ordered AuZn0.5Cd0.5 (P2/m); PBE (remark: doubtful: it includes the strain energy of another functional's geometry); enthalpy of mixing ΔH_mix from the R-3m end members AuCd and AuZn: 24.46 meV/atom